With r2SCAN on HSE06 geometries, we obtain for Moᵢ in 4H-SiC (4H polytype, charge +3, spin 3/2, about C3v symmetry, nucleus: Si with 4 C at 1.84 to 1.99 Å and 1 Mo at 2.55 Å, 2.55 Å from the atom with the most spin, mean of 3 alike) (remark: the ground state is unsure) a Voronoi spin population of the atom of 0.026 electrons.
Calculations on CoCl₂_ad on the CoSi(100) facet terminated by both Co and Si and already bearing Cl adatoms at an areal density of 8.5 nm⁻² (in-plane cell area 1.17 nm²) with rev-vdW-DF2 (remark: the surface itself rearranges; the layer rearranges into a higher form than its reference, and a lower one may exist; an adsorbed state may be short-lived) yield a nearest surface Si distance from adsorbate Co of 2.29 Å, a shortest bond from adsorbate Co to surface Co of 2.57 Å, a nearest surface Co distance from adsorbate Cl of 2.17 Å and a maximum Co-Cl bond length within the adsorbate of 2.21 Å.
Calculations on an O atom (bonded to 1 In and 3 Zn; 2.92 Å from the defect) at an O vacancy with one H 4.3 Å away (charge -1; as H on metal; the missing O was bonded to 2 In and 2 Zn; the metals nearest to the vacant site are In at 1.7 Å, Zn at 1.9 Å, Zn at 2.0 Å, Zn at 2.6 Å and Zn at 3.3 Å) in amorphous phase of In-Ga-Zn-O with 1:1:2 cation stoichiometry with LAK on r2SCAN geometries (remark: such values missed their lab check; a learned potential made the glass; it may ionize in a larger cell; metals trap two of the electrons, and in HSE06 such forms are almost never as stable as charge +1; includes a lasting rearrangement of the glass) yield a nuclear quadrupole coupling constant C_Q of ¹⁷O of 1.19 MHz.
Calculations on an O atom (bonded to 1 Ga and 2 Zn; to 1 Ga and 3 Zn without the defect; 2.81 Å from the defect) at an O vacancy holding one H (charge +1; as H on metal; the missing O was bonded to 1 Ga and 2 Zn; nearest metals Zn at 1.7 Å, Zn at 1.8 Å, Ga at 2.9 Å, Zn at 3.0 Å and Zn at 3.5 Å) in amorphous GaZnO_x (Ga/Zn = 1/5) with r2SCAN (remark: not checked against measurements; a learned potential made the glass; without the cell's charged background, about 0.2 eV higher per unit of positive charge; with the core hole its sign may differ) yield an initial-state chemical shift of the O 1s binding energy from its mean in the defect-free film of -0.09 eV and a ΔEB(O 1s, initial state) with respect to the same site in the defect-free cell of -0.33 eV.